Calculated properties

fluorite-type HgF₂ was studied in DFT-r2SCAN, where its magnetic moment per atom equals 0.0 μB/atom. Within B3LYP, NaCu7P8N16 (space group I-4) is found to have a magnetic moment per atom of 0.0 μB/atom. beta-BiNbO₄ was studied in DFT-r2SCAN, where its magnetic moment per atom equals 0.0 μB/atom. Y6CN2 (space group C2/m) was studied in r2SCAN+rVV10, where its magnetic moment per atom equals 0.0 μB/atom. Ca23Ge4TeO32 (space group Amm2) was studied in DFT-r2SCAN, where its magnetic moment per atom equals 0.0 μB/atom. Within DFT-r2SCAN, Tl₃TaTe₄ (space group I4̄3m, no. 217) is found to have a magnetic moment per atom of 0.0 μB/atom. Within DFT-r2SCAN, V₂Mn₃Ga (space group Cmmm, no. 65) is found to have a magnetic moment per atom of 0.7 μB/atom. Within DFT-r2SCAN, ordered FeGa₀.₅Al₀.₅ (space group Pmmm, no. 47) is found to have a magnetic moment per atom of 0.0 μB/atom. Within r2SCAN+rVV10, Cu₃AlSe₄ (space group I4̄2m, no. 121) is found to have a magnetic moment per atom of 0.0 μB/atom. In₈W(PF₆)₇F₆ (space group P1̄, no. 2) was studied in DFT-r2SCAN (remark: the magnetic order is undecided), where its magnetic moment per atom equals 0.0 μB/atom. Within DFT-HSE06, Er₂OS₂ (space group P2₁/c, no. 14) (remark: 4f moments left out) is found to have a magnetic moment per atom of 0.0 μB/atom. BaSn₂O₅ (space group Cmce, no. 64) was studied in DFT-HSE06, where its magnetic moment per atom equals 0.0 μB/atom. ScTe3 (space group P21/m) was studied in r2SCAN+rVV10, where its magnetic moment per atom equals 0.0 μB/atom. Within DFT-r2SCAN, Ga₇Al₂₄WN₃₂ (space group P1, no. 1) (remark: the magnetic order is undecided) is found to have a magnetic moment per atom of 0.0 μB/atom. Eu₅Pt₂ (space group C2/c, no. 15) was studied in DFT-r2SCAN, where its magnetic moment per atom equals 5.2 μB/atom. Ba2Mg7 (space group R-3m) was studied in DFT-r2SCAN, where its magnetic moment per atom equals 0.0 μB/atom. Within DFT-r2SCAN, CaHgCd₂ (space group Cmcm, no. 63) is found to have a magnetic moment per atom of 0.0 μB/atom. Mg₂Nb₂O₇ (space group C2/m, no. 12) was studied in DFT-r2SCAN, where its magnetic moment per atom equals 0.0 μB/atom. NaCu₃Sb₂ (space group R3̄m, no. 166) was studied in DFT-r2SCAN, where its magnetic moment per atom equals 0.0 μB/atom. HgCd3Se4 (space group Pmn21) was studied in r2SCAN+rVV10, where its magnetic moment per atom equals 0.0 μB/atom. KPtSb₂ (space group R3m, no. 160) was studied in r2SCAN+rVV10, where its magnetic moment per atom equals 0.0 μB/atom. Within DFT-r2SCAN, stannite Cu₂CdGeS₄ is found to have a magnetic moment per atom of 0.0 μB/atom. Within DFT-HSE06, AgAlO₂ (space group Pna2₁, no. 33) is found to have a magnetic moment per atom of 0.0 μB/atom. Hf3SiO8 (space group I-42m) was studied in DFT-r2SCAN, where its magnetic moment per atom equals 0.0 μB/atom.